DFT results

- wurtzite CaO:Be with 4 Be on the Ca sublattice, 16 formula units per cell, 1 SQS cell, stress = 0: LDA (remark: not checked against measurements; the wurtzite cell is probably only metastable; the wurtzite cell's phonons weren't tested) energy relative to the rock-salt phase 91.5 meV per formula unit
- amorphous In-Ga-O with In:Ga = 1:2, O atom (bonded to 2 In and 2 Ga; 3.26 Å from the defect) at an O vacancy (charge 0; the missing O was bonded to 1 In and 2 Ga; nearest metals Ga at 1.5 Å, In at 1.9 Å, Ga at 2.4 Å, In at 3.2 Å and Ga at 3.6 Å): r²SCAN (remark: not checked against measurements; a learned potential made the glass; with the core hole its sign may differ) initial-state O 1s binding-energy shift (relative to its element's mean in the defect-free film) 0.60 eV, initial-state O 1s binding-energy shift (relative to the same atom without the defect) 0.05 eV
- Ge at the (11-21)[1-100] symmetric tilt grain boundary in hcp Ru, one solute atom per 0.84 nm²: r²SCAN (remark: only its sign was checked against measurements; the host has moments that may be an artifact) Rice-Wang change in the work of separation per solute atom (negative if embrittling) (solute left where the cleavage finds it) -1.81 eV, change in the work of separation per area (solute left where the cleavage finds it) -0.35 J/m²
- Si(100)-(2×1), with one H on each dimer atom, band of the antisymmetric C-H stretch of CH3 bonded to C (the higher in wavenumber of 2 such; 4 modes per cell) at the reacting site after the step Si-H* + Ir(acac)3 → Si-Ir(acac)2* + Hacac, 1.2 nm² cell: r2SCAN+rVV10 (remark: the product may have lower forms) harmonic wavenumber of the band's lowest mode 3130 cm-1, harmonic wavenumber of the band's highest mode 3159 cm-1
- amorphous In-Zn-O with In:Zn = 5:1, In atom (bonded to 6 O at 2.11 to 2.49 Å), melt-quench model no. 5, without defects: HSE06 on r2SCAN geometries (remark: such values missed their lab check, which had only other elements; a learned potential made the glass) quadrupole coupling C_Q of ¹¹⁵In 205 MHz
- oxygen interstitial close to the amorphous HfO₂/amorphous InGaZn₄O₇ interface, depth of 1.0 Å in amorphous InGaZn₄O₇ from interface 2, 2 O neighbor(s) in charge state +2, 2 Hf and 1 Zn neighbor(s) in charge state -2: TASK (remark: one site in one model; a metastable level in HSE06; the glass itself may hold the carrier; the same calculation in HSE06 missed its lab check) transition level above valence band of amorphous InGaZn4O7 (+2/+1) 0.21 eV
- amorphous In-Ga oxide (In:Ga = 3:1), O atom (bonded to 4 In; 2.77 Å from the defect) at an O vacancy holding one H (charge +1; as H on metal; the missing O was bonded to 3 In and 1 Ga; nearest metals In at 2.0 Å, In at 2.1 Å, Ga at 2.1 Å, In at 2.7 Å and Ga at 3.7 Å): LAK on r2SCAN geometries (remark: such values missed their lab check; a learned potential made the glass) quadrupole coupling C_Q of ¹⁷O -2.53 MHz
- amorphous MgAl2O4, one H2 molecule, at one cell's bottleneck, in a ring of 4 Al and 4 O atoms, centred 1.66 Å from the nearest atom of the undisturbed glass, closest contact H to O 1.93 Å: rev-vdW-DF2 on r2SCAN+rVV10 geometries (remark: not checked against measurements; a learned potential made the glass; bonds of the glass change; a lower path may be missing) barrier to permeation (highest point of the easiest path through the glass, relative to the free gas) 2.33 eV, barrier to diffusion (highest point of the easiest path through the glass, relative to the lowest site) 2.05 eV